crystal  symmetry  case  theory  result
Sr3Sn2O7  Cmcm  electrons  r2SCAN+SOC  thermoelectric power at 600 K and a carrier density of 1e+18 cm⁻³ -476 μV/K; thermoelectric power at 600 K and a carrier density of 1e+19 cm⁻³ -281 μV/K; thermoelectric power at 600 K and a carrier density of 1e+20 cm⁻³ -114 μV/K
Sc4Ti3O12  P1  electrons  r2SCAN+SOC  thermoelectric power at 600 K and a carrier density of 1e+18 cm⁻³ -762 μV/K; thermoelectric power at 600 K and a carrier density of 1e+19 cm⁻³ -564 μV/K; thermoelectric power at 600 K and a carrier density of 1e+20 cm⁻³ -366 μV/K; thermoelectric power at 600 K and a carrier density of 1e+21 cm⁻³ -176 μV/K
BaSr4S5  #71  holes in the valence band  r2SCAN+SOC  thermoelectric power at 600 K and a carrier density of 1e+18 cm⁻³ 703 μV/K; thermoelectric power at 600 K and a carrier density of 1e+19 cm⁻³ 506 μV/K; thermoelectric power at 600 K and a carrier density of 1e+20 cm⁻³ 314 μV/K; thermoelectric power at 600 K and a carrier density of 1e+21 cm⁻³ 142 μV/K
V2Mo2O11  #166  holes in the valence band  HSE06+SOC  thermoelectric power at 600 K and a carrier density of 1e+18 cm⁻³ 814 μV/K; thermoelectric power at 600 K and a carrier density of 1e+19 cm⁻³ 616 μV/K; thermoelectric power at 600 K and a carrier density of 1e+20 cm⁻³ 418 μV/K; thermoelectric power at 600 K and a carrier density of 1e+21 cm⁻³ 226 μV/K
AgSc(SeO4)2  #12  n-type carriers  HSE06+SOC  thermoelectric power at 600 K and a carrier density of 1e+18 cm⁻³ -518 μV/K; thermoelectric power at 600 K and a carrier density of 1e+19 cm⁻³ -324 μV/K; thermoelectric power at 600 K and a carrier density of 1e+20 cm⁻³ -160 μV/K; thermoelectric power at 600 K and a carrier density of 1e+21 cm⁻³ -75 μV/K
Zn2SnSiP4  I-4  holes  HSE06+SOC  thermoelectric power at 600 K and a carrier density of 1e+18 cm⁻³ 642 μV/K; thermoelectric power at 600 K and a carrier density of 1e+19 cm⁻³ 445 μV/K; thermoelectric power at 600 K and a carrier density of 1e+20 cm⁻³ 255 μV/K; thermoelectric power at 600 K and a carrier density of 1e+21 cm⁻³ 98 μV/K
SrIr2P2  #154  holes in the valence band  HSE06+SOC  thermoelectric power at 600 K and a carrier density of 1e+18 cm⁻³ 49 μV/K; thermoelectric power at 600 K and a carrier density of 1e+19 cm⁻³ 428 μV/K; thermoelectric power at 600 K and a carrier density of 1e+20 cm⁻³ 299 μV/K; thermoelectric power at 600 K and a carrier density of 1e+21 cm⁻³ 119 μV/K
YAg3Te3  #148  holes in the valence band  HSE06+SOC  thermoelectric power at 600 K and a carrier density of 1e+18 cm⁻³ 469 μV/K; thermoelectric power at 600 K and a carrier density of 1e+19 cm⁻³ 283 μV/K; thermoelectric power at 600 K and a carrier density of 1e+20 cm⁻³ 159 μV/K; thermoelectric power at 600 K and a carrier density of 1e+21 cm⁻³ 58 μV/K